First-principles data

VRh2 in I4/mmm, tetragonal (keeping the CrRh2 lattice) was studied in PBEsol, where its bulk modulus B equals 317 GPa.

Ni3CuAl4 in Pmmm, orthorhombic was studied in PET-OMat-S (machine-learned potential), where its bulk modulus B equals 147 GPa.

Li2YAsO4 in P2/m, monoclinic was studied in MACE-MPA-0 (machine-learned potential), where its bulk modulus B equals 83 GPa.

Pd2Ge3 in P6_3/mmc, hexagonal was studied in PBEsol, where its bulk modulus B equals 123 GPa.

PdNi2Al in P4/mmm was studied in r2SCAN, where its bulk modulus B equals 193 GPa.

Within EAM (force field), Co5Pd2Ni in R3m, rhombohedral is found to have a bulk modulus B of 171 GPa.

LaAu3Al2 in P6/mmm, hexagonal was studied in vdW-DF-cx, where its bulk modulus B equals 111 GPa.

InGaAlSb3 in Cm was studied in SevenNet-0 (machine-learned potential), where its bulk modulus B equals 41 GPa.